Simulation summary

## Ir(hfac)(CO)2 adsorbed on Ir(211) precovered with 1.1 hfac per nm², 1.82 nm² cell, hfac: hexafluoroacetylacetonate
r²SCAN+rVV10//rev-vdW-DF2 results
remark: the same calculation in rev-vdW-DF2 missed its lab check on clean surfaces; an adsorbed state may be short-lived
change in adsorption energy from the clean surface (positive if weaker): 0.28 eV

## otherwise clean (110)-oriented InAs surface, reaction AsH2* + H* → AsH* + H2(g) (elimination from an adsorbed fragment; the group's H leaves with the other site's H, and its As atom bonds to that site) at two bonded surface atoms (In-AsH2 and As-H), 1.57 nm² cell
r²SCAN+rVV10 results
remark: the surface rearranged as it relaxed
zero-point correction to the activation barrier: -0.10 eV
zero-point correction to the reaction energy (to the separated products): -0.11 eV

## hexagonal La2O3 [P-3m1], Cu on La's site, charge -1, spin 1/2, about Cs symmetry, nucleus: O with 1 Cu at 1.93 Å and 3 La at 2.37 to 2.49 Å, 1.93 Å from the atom with the most spin, mean of 2 alike
r²SCAN on HSE06 geometries results
remark: in a test radical the isotropic part was over 25% off the all-electron value
isotropic ¹⁷O hyperfine coupling a: -33.7 MHz
axial ¹⁷O hyperfine coupling b (A∥ = a + 2b): -13.7 MHz

## H–Si(100)(2×1) with one Si–H bond per dimer atom, Sb atom (in C4H10O2Sb; bonded to 2 O, and to Si of the surface) of the adsorbed product of the step Si-H* + Sb(OEt)3 → Si-Sb(OEt)2* + EtOH, coverage 0.85 per nm²
r²SCAN ΔSCF on r²SCAN+rVV10 geometries results
remark: not checked against measurements; the product may have lower forms; less sure, as electrons probably drifted into a level that the hole pulls down
core-level Sb 3d5/2 binding-energy shift (relative to Sb bonded to 3 O in gaseous Sb(OEt)3): -2.00 eV
final-state (screening) part of the Sb 3d5/2 shift (relative to Sb bonded to 3 O in gaseous Sb(OEt)3): -2.00 eV

## PtSSe on HfS2 with the Se plane at the interface (Se-Pt-S upward), sliding from AbC AbC to AbC BcA stacking, sites lettered from the bottom, anions in capitals, strained to a common lattice
optB86b-vdW results
remark: not checked against measurements
lattice constant: 3.619 Å
change in the electrostatic potential step (vacuum above minus below): 40.1 mV
switchable 2D polarization (half the magnitude of the change in the vertical dipole per area): 0.177 pC/m

## monoclinic ZrO2 [P21/c], point defect Mo_i
DFT-r2SCAN results
Bader charge of the Mo atom (defect charge -2): 0.51 e

## single interstitial Mo atom in a-Ta3N5, charge +5, Fermi level at mid-gap, mean over cells' lowest sites
HSE06 on r²SCAN geometries results
remark: not checked against measurements; a learned potential made the glass
solution energy (against a free Mo atom): -8.46 eV

## m-HfO2, Ti_Hf–Ba_Hf, in its lowest form at each charge
DFT-r2SCAN results
remark: the supercell may bias an open shell's anisotropy; not checked against measurements
slope of the formation energy with tensile biaxial strain in the (001) plane (charge -3, Fermi level at the valence band top): -381 meV/%
slope of the formation energy with tensile strain under uniaxial stress along [100] (charge -3, Fermi level at the valence band top): -244 meV/%

## SnSSe(S-Sn-Se)/HfSe2 on sliding AbC AcB → AbC BaC, SnSSe on top and its atoms listed from the bottom, sites lettered from the bottom, anions in capitals, strained to a common lattice
optB86b-vdW results
remark: not checked against measurements; rough, as the gap is nearly or fully closed; sensitive to the choice of valence shells
interlayer binding energy (in AbC AcB stacking): 20.78 meV/Å²
sliding barrier (out of AbC AcB stacking): 19.74 meV per unit cell
sliding barrier per area (out of AbC AcB stacking): 1.630 meV/Å²
sliding barrier (out of AbC BaC stacking): 11.76 meV per unit cell
peak interlayer shear stress (out of AbC AcB stacking): 364 MPa

## In-Ga-Zn oxide (amorphous, 1:2:1 metal atomic ratio), O atom (bonded to 1 In, 1 Ga and 1 Zn; 3.94 Å from the defect) at interstitial H (charge -1; as a hydroxyl; nearest metals In at 2.6 Å, In at 2.6 Å, Ga at 2.7 Å, Ga at 2.8 Å and Ga at 3.0 Å)
DFT-r2SCAN results
remark: not checked against measurements; a learned potential made the glass; metals trap two of the electrons, and in HSE06 such forms are almost never as stable as charge +1; includes a lasting rearrangement of the glass; without the cell's charged background, about 0.2 eV higher per unit of positive charge; with the core hole its sign may differ
initial-state O 1s binding-energy shift (relative to its element's mean in the defect-free film): -0.52 eV
initial-state O 1s binding-energy shift (relative to the same atom without the defect): 0.17 eV

## In-Ga-Zn oxide (amorphous, 2:1:1 metal atomic ratio), Ga atom (with a share of the trapped electrons; neighbours O at 1.84, 1.87 and 1.90 Å; nearest metal In at 2.65 Å; 1.56 Å from the defect) at an O vacancy with one H 2.6 Å away (charge -1; as H on metal; the missing O was bonded to 1 In, 1 Ga and 2 Zn; the metals nearest to the vacant site are Ga at 1.6 Å, In at 1.7 Å, Zn at 2.2 Å, Zn at 2.3 Å and Zn at 3.6 Å)
HSE06 ΔSCF on r²SCAN geometries results
remark: not checked against measurements; a learned potential made the glass; metals trap two of the electrons, and in HSE06 such forms are almost never as stable as charge +1; without the cell's charged background, about 0.2 eV higher per unit of positive charge
core-level Ga 2p binding-energy shift (relative to its element's mean in the defect-free film): -0.51 eV

## MoC [P-6m2], one F atom captured by the Mo monovacancy, F next to 5 Mo and 4 C, host C displaced off the lattice sites, including the vacancy's formation, F taken from HF with release of H2, removed Mo referred to the pure element
DFT-r2SCAN results
remark: not checked against measurements
solution energy (without zero-point energy): 6.84 eV
solution energy (with zero-point energy): 6.79 eV

## ZnEt2 adsorbed on TiN(111), with a full layer of F in the places of the next N, coverage 1.08 per nm², intact
r²SCAN+rVV10 results
remark: an idealized termination
net Bader charge on the adsorbate: 0.03 e
work function change on adsorption: 0.04 eV

## amorphous Ga2O3, 13 non-hydroxyl O atoms (those within 4 Å of the defect) at interstitial H (charge -1; as a hydroxyl; nearest metals Ga at 2.5 Å, Ga at 2.6 Å, Ga at 2.9 Å, Ga at 3.2 Å and Ga at 3.2 Å)
DFT-r2SCAN results
remark: not checked against measurements; a learned potential made the glass; it may ionize in a larger cell; metals trap two of the electrons; without the cell's charged background, about 0.2 eV higher per unit of positive charge
mean initial-state O 1s binding-energy shift (relative to the same atoms without the defect): -0.22 eV

## (101) face of α-cristobalite (SiO2) bearing 4.9 single silanols (≡Si–OH) per square nanometre, reaction Ge-O-H* + Zr(NMe2)4 → Ge-O-Zr(NMe2)3* + HNMe2 (next cycle's ligand exchange; following O-H* + GeCl4 → O-GeCl3* + HCl and then O-GeCl3* + H2O → O-GeCl2(OH)* + HCl and then O-GeCl2(OH)* + H2O → O-GeCl(OH)2* + HCl and then O-GeCl(OH)2* + H2O → O-Ge(OH)3* + HCl; the grafted Ge is bonded to one O of the surface), 1.63 nm² cell
rev-vdW-DF2//r²SCAN+rVV10 results
remark: not checked against measurements
adsorption energy before reaction (negative if bound): -1.52 eV
reaction energy (from the separated reactants to the separated products): -1.26 eV
reaction energy (from the separated reactants to the separated products, at the best site found): -1.40 eV
reaction energy (from the separated reactants to the adsorbed products, before desorption): -1.83 eV
desorption energy of the gaseous product: 0.57 eV

## hydroxylated wurtzite ZnO(10-10), with 3.0 terminal OH, 3.0 bridging OH and 3.0 H2O per nm² of surface, C atom (in C5H7O2; bonded to 3 H and C; one of 2 alike) of reacted acetylacetone (enol) (split into C5H7O2 (on Zn) and H (on O)), coverage 0.75 per nm²
PBEsol ΔSCF on r²SCAN+rVV10 geometries results
remark: not checked against measurements; other products may be lower
core-level C 1s binding-energy shift (relative to C bonded to 3 H and C in gaseous Hacac, a mean over 2 such atoms): -1.17 eV